Simulation summary

compound & case & method & remark & result \\
\hline
Ga-doped Σ13 (431)[-111] symmetric tilt grain boundary in bcc Mo & one segregated atom for every 1.01 nm² of boundary & DFT-PBEsol & the same calculation in r2SCAN missed its lab check & segregation energy at the most stable site, relative to a substitutional site in bulk Mo (negative = favorable segregation) -0.39 eV \\
Ag at the Mo(110)/TaN(0001) coincidence interface with Ta-terminated WC-type TaN & most open Mo site, solute density 1/1.05 nm⁻², coincidence cell 15:14, twist 0.4°, ε(TaN) = 1.4%, -0.7% & DFT (r2SCAN) & not checked against measurements; an idealized interface, with no sites tried inside the TaN & solute segregation energy, referenced to a substitutional site in bulk Mo (negative values favour segregation) -0.28 eV \\